When the Rh_Hf defect in m-hafnium oxide (charge -2, spin 1/2, about C1 symmetry, nucleus: Hf with 7 O at 1.98 to 2.25 Å, 3.25 Å from the atom with the most spin) is calculated with r2SCAN on HSE06 geometries (remark: hardly checked against measurements for such a metal; the isotropic part lacks core polarization), the isotropic component of the ¹⁷⁷Hf hyperfine tensor is -3.95 MHz and the axial part (A∥ − A_iso)/2 of the ¹⁷⁷Hf hyperfine tensor is -0.17 MHz.

We ran DD-PBE0 on HSE06 geometries on Al on Hf's site next to La on Hf's site in HfZrO4 (space group Pc) (polar orthorhombic phase, Hf and Zr in alternate (001) planes, charge -1, spin 1/2, about C1 symmetry, nucleus: Hf with 7 O at 2.08 to 2.20 Å, 3.55 Å from the atom with the most spin) (remark: this charge is never the stable one; the isotropic part lacks core polarization) and found that its isotropic component of the ¹⁷⁷Hf hyperfine tensor is -10.7 MHz and its axial part (A∥ − A_iso)/2 of the ¹⁷⁷Hf hyperfine tensor is 0.34 MHz.